Computed values

Crystal  Space group  Case  Theory  Remark  Result  measured
AgBS2  R3c  -  r2SCAN meta-GGA  -  lattice constant a 15.51 Å; unit-cell parameter c 7.308 Å  -
Fe5Al3B2  P4/mbm  O substituting for B, 12.5% O  DFT (PBEsol)  -  lattice constant a 8.594 Å; unit-cell parameter c 2.754 Å; average bond length at the dopant site (6 nearest neighbors) 1.942 Å; atomic volume change ΔΩ/Ω$_{0}$ 0.200 %  -
PbCuYS$_{3}$  Pnma  -  HSE06 hybrid DFT  -  lattice constant a 10.27 Å; b lattice parameter 3.928 Å; unit-cell parameter c 12.97 Å  -
PtRh$_{2}$Nb  P4/mmm  -  r2SCAN meta-GGA  -  lattice constant a 3.930 Å; unit-cell parameter c 3.836 Å  -
gamma-GaSe  -  tungsten dopant on a selenium site (W$_{Se}$) (site 1 of 2), 1 of 14 replaced  r2SCAN+rVV10  -  lattice constant a 3.794 Å; unit-cell parameter c 22.45 Å; average bond length at the dopant site (3 nearest neighbors) 2.603 Å; atomic volume change ΔΩ/Ω$_{0}$ -4.901 %  -
Al$_{3}$Ga$_{3}$As$_{4}$Sb$_{2}$  P3m1  -  DFT (PBEsol)  -  lattice constant a 4.121 Å; unit-cell parameter c 20.25 Å  -
BiAuPd$_{2}$  Fm$\bar{3}$m  silicon dopant on a bismuth site (Si$_{Bi}$), 1 of 8 replaced  r2SCAN meta-GGA  -  lattice constant a 6.599 Å; average bond length at the dopant site (8 nearest neighbors) 2.546 Å; atomic volume change ΔΩ/Ω$_{0}$ -1.451 %  -
Sr6SeTe5  C2/m  I substituting for Te (site 1 of 3), 1 in 15  r2SCAN meta-GGA  -  lattice constant a 8.127 Å; b lattice parameter 14.04 Å; unit-cell parameter c 8.120 Å; average bond length at the dopant site (6 nearest neighbors) 3.463 Å; atomic volume change ΔΩ/Ω$_{0}$ -0.345 %  -
ScAgTe2  R3m  -  r2SCAN meta-GGA  -  lattice constant a 4.260 Å; unit-cell parameter c 22.35 Å  -
AlZn$_{7}$  P$\bar{6}$m2  -  r2SCAN meta-GGA  doubtful: the k-mesh, or the interpolation on it, may be too coarse  lattice constant a 5.256 Å; unit-cell parameter c 4.896 Å  -
SnY$_{5}$Se$_{4}$  I4/m  -  r2SCAN meta-GGA  -  lattice constant a 9.286 Å; unit-cell parameter c 5.863 Å; crystallographic density D$_{x}$ 5.775 g/cc; average nearest-neighbor distance ⟨d$_{NN}$⟩ 2.914 Å; smallest interatomic separation 2.910 Å  -
Ba3SSe2  C2/c  -  HSE06 hybrid DFT  -  lattice constant a 8.037 Å; b lattice parameter 13.92 Å; unit-cell parameter c 8.032 Å  -
In3GaP4  R3m  Pb substituting for In (site 2 of 6), 1 in 18  r2SCAN meta-GGA  -  lattice constant a 4.106 Å; unit-cell parameter c 80.96 Å; average bond length at the dopant site (4 nearest neighbors) 2.688 Å; atomic volume change ΔΩ/Ω$_{0}$ 1.034 %  -
NiIr$_{3}$Fe$_{4}$  C2/m  ruthenium dopant on an iridium site (Ru$_{Ir}$) (next to 8 Fe and 4 Ni), 1 of 12 replaced  DFT (PBEsol)  not the ground state  lattice constant a 5.196 Å; b lattice parameter 5.194 Å; unit-cell parameter c 7.617 Å; average bond length at the dopant site (12 nearest neighbors) 2.552 Å; atomic volume change ΔΩ/Ω$_{0}$ -0.343 %  -
Mg3Y3Pd2Au  P-62m  -  r2SCAN meta-GGA  -  lattice constant a 7.498 Å; unit-cell parameter c 4.061 Å; crystallographic density D$_{x}$ 6.294 g/cc; average nearest-neighbor distance ⟨d$_{NN}$⟩ 2.875 Å; smallest interatomic separation 2.754 Å  -
SnRuMnTi  F$\bar{4}$3m  -  DFT (PBEsol)  -  lattice constant a 6.146 Å  -
SeO$_{2}$  Pmc2$_{1}$  -  rVV10  -  lattice constant a 5.201 Å; b lattice parameter 4.557 Å; unit-cell parameter c 7.421 Å  -
MoNiAl10  R-3  Fe substituting for Ni, 1 in 4  r2SCAN meta-GGA  -  lattice constant a 4.879 Å; unit-cell parameter c 25.97 Å; average bond length at the dopant site (12 nearest neighbors) 2.717 Å; atomic volume change ΔΩ/Ω$_{0}$ -0.532 %  -
PNO  P3$_{2}$  -  HSE06 hybrid DFT  -  lattice constant a 4.740 Å; unit-cell parameter c 5.236 Å  -
Ga$_{3}$In$_{5}$Te$_{4}$Se$_{4}$  Pm  bromine dopant on a tellurium site (Br$_{Te}$) (site 4 of 4), 1 of 8 replaced  r2SCAN+D3(BJ)  -  lattice constant a 7.100 Å; b lattice parameter 4.076 Å; unit-cell parameter c 17.29 Å; average bond length at the dopant site (3 nearest neighbors) 2.767 Å; atomic volume change ΔΩ/Ω$_{0}$ -0.278 %  -
fluorite-type In$_{2}$Au  -  -  r2SCAN meta-GGA  -  lattice constant a 6.569 Å  a = 6.51 Å (CaF2 type)
epsilon-TiO  -  tantalum dopant on a titanium site (Ta$_{Ti}$) (6-fold site), 1 of 18 replaced  r2SCAN meta-GGA  -  lattice constant a 4.981 Å; unit-cell parameter c 2.892 Å; average bond length at the dopant site (6 nearest neighbors) 2.117 Å; atomic volume change ΔΩ/Ω$_{0}$ 0.987 %  -
A15 AuTa$_{3}$  Pm$\bar{3}$n  magnesium dopant on a gold site (Mg$_{Au}$), 1 of 8 replaced  r2SCAN meta-GGA  -  lattice constant a 5.218 Å; average bond length at the dopant site (12 nearest neighbors) 2.872 Å; atomic volume change ΔΩ/Ω$_{0}$ 0.135 %  -
GaGe$_{2}$Bi  I$\bar{4}$2d  antimony dopant on a germanium site (Sb$_{Ge}$), 1 of 16 replaced  r2SCAN meta-GGA  -  lattice constant a 6.068 Å; unit-cell parameter c 12.17 Å; average bond length at the dopant site (4 nearest neighbors) 2.808 Å; atomic volume change ΔΩ/Ω$_{0}$ 1.903 %  -
Mg3CdZn2O6  P-4m2  Y substituting for Mg (site 2 of 2), 1 in 12  r2SCAN meta-GGA  -  lattice constant a 3.335 Å; unit-cell parameter c 13.81 Å; average bond length at the dopant site (4 nearest neighbors) 2.127 Å; atomic volume change ΔΩ/Ω$_{0}$ 2.473 %  -
C40 VSi$_{2}$  P6$_{4}$22  -  r2SCAN meta-GGA  -  lattice constant a 4.534 Å; unit-cell parameter c 6.322 Å; crystallographic density D$_{x}$ 4.741 g/cc; average nearest-neighbor distance ⟨d$_{NN}$⟩ 2.472 Å; smallest interatomic separation 2.464 Å  a = 4.562 Å (hexagonal), density 4.7 g/cm³ (hexagonal)
Sn$_{2}$Mn  I4/mcm  -  r2SCAN meta-GGA  -  lattice constant a 6.791 Å; unit-cell parameter c 5.434 Å; crystallographic density D$_{x}$ 7.749 g/cc; average nearest-neighbor distance ⟨d$_{NN}$⟩ 2.825 Å; average nearest-neighbor distance around Mn (CN = 10) 2.846 Å  a = 6.659, c = 5.447 Å (C16)
Mg6CuGa2  P-62m  -  r2SCAN meta-GGA  -  lattice constant a 7.736 Å; unit-cell parameter c 3.286 Å  -
ZrNbNO3  P21  -  HSE06 hybrid DFT  -  lattice constant a 5.062 Å; b lattice parameter 5.090 Å; unit-cell parameter c 5.284 Å  -
Cu$_{2}$SrO$_{2}$  Fddd  gallium dopant on a copper site (Ga$_{Cu}$), 1 of 12 replaced  r2SCAN meta-GGA  -  lattice constant a 7.994 Å; b lattice parameter 7.912 Å; unit-cell parameter c 9.573 Å; average bond length at the dopant site (2 nearest neighbors) 1.948 Å; atomic volume change ΔΩ/Ω$_{0}$ 3.028 %  -
Ga$_{5}$As$_{3}$Se$_{3}$  Pmm2  tellurium dopant on an arsenic site (Te$_{As}$) (site 1 of 2), 1 of 12 replaced  r2SCAN meta-GGA  -  lattice constant a 3.997 Å; b lattice parameter 11.89 Å; unit-cell parameter c 5.691 Å; average bond length at the dopant site (4 nearest neighbors) 2.691 Å; atomic volume change ΔΩ/Ω$_{0}$ 2.240 %  -
ordered PtSe$_{1.4}$Te$_{0.6}$  Cm  -  r2SCAN+D3(BJ)  -  lattice constant a 12.24 Å; b lattice parameter 3.837 Å; unit-cell parameter c 14.25 Å  -